DFT results

rhombohedral Pb$_{3}$Cd$_{2}$S$_{2}$Se$_{3}$ (space group R3m, No. 160) was studied in r2SCAN+rVV10, where its CBM effective mass equals 0.21 m_0.
tetragonal Rb$_{2}$PI$_{5}$ (space group I4mm, No. 107) was studied in HISS, where its CBM effective mass equals 0.49 m_0.
Within r2SCAN, monoclinic Sn$_{2}$Te$_{5}$ (space group C2/m, No. 12) is found to have a CBM effective mass of 0.20 m_0.
Within PBEsol, rhombohedral NaSrCaInBr$_{6}$ (space group R3, No. 146) is found to have a CBM effective mass of 0.78 m_0.
tetragonal KLiO (space group P4/nmm, No. 129) was studied in LDA, where its CBM effective mass equals 0.50 m_0.
Within r2SCAN, tetragonal MgZn$_{2}$WN$_{4}$ (space group I$\bar{4}$2m, No. 121) is found to have a CBM effective mass of 0.65 m_0.
Cs3Ag3P2 (space group R-3m) was studied in MVS (remark: doubtful), where its CBM effective mass equals 0.47 m_0.
Within MVS, orthorhombic ordered BeCdSe$_{0.5}$Te$_{1.5}$ (space group Fmm2, No. 42) (remark: doubtful) is found to have a CBM effective mass of 0.30 m_0.
Within LMBJ, orthorhombic CsLi$_{2}$Sb (space group Amm2, No. 38) is found to have a CBM effective mass of 0.35 m_0.
Within r2SCAN, BaSr3Mg2As3P (space group Cm) is found to have a CBM effective mass of 0.42 m_0.
Within PBEsol, tetragonal AuCuSc$_{2}$Te$_{4}$ (space group I$\bar{4}$2m, No. 121) is found to have a CBM effective mass of 0.43 m_0.
Within HSE06, cubic Ba$_{2}$MgSeO$_{6}$ (space group Fm$\bar{3}$m, No. 225) is found to have a CBM effective mass of 0.35 m_0.
Within LDA, orthorhombic SrLaAgSeTe$_{2}$ (space group Cmcm, No. 63) is found to have a CBM effective mass of 0.76 m_0.
trigonal Rb$_{2}$LiIrI$_{6}$ (space group P$\bar{3}$m1, No. 164) was studied in LDA, where its CBM effective mass equals 0.76 m_0.
monoclinic Zn$_{2}$C$_{3}$ (space group C2/m, No. 12) was studied in PBEsol, where its CBM effective mass equals 0.87 m_0.
trigonal CaZn$_{3}$SSe$_{3}$ (space group P3m1, No. 156) was studied in optB88-vdW, where its CBM effective mass equals 0.14 m_0.
orthorhombic BaLaNaS$_{3}$ (space group Cmcm, No. 63) was studied in BLYP, where its CBM effective mass equals 0.62 m_0.
K2SrZn2S4 (space group C2/m) was studied in PBEsol, where its CBM effective mass equals 0.28 m_0.
trigonal ScAlWO$_{6}$ (space group P312, No. 149) was studied in LAK, where its CBM effective mass equals 1.31 m_0.
ThTl2F6 (space group P-62m) was studied in PBEsol, where its CBM effective mass equals 0.58 m_0.
Ag2ZnTiS3Te (space group #8) was studied in HSE06, where its CBM effective mass equals 1.22 m_0.
Within PBEsol, triclinic AgHg$_{2}$I$_{5}$ (space group P1, No. 1) is found to have a CBM effective mass of 0.29 m_0.
rhombohedral KCoSe$_{2}$ (space group R3m, No. 160) was studied in HISS+SOC, where its CBM effective mass equals 0.44 m_0.
hexagonal NaGaSi (space group P6$_{3}$/mmc, No. 194) was studied in rSCAN, where its CBM effective mass equals 0.40 m_0.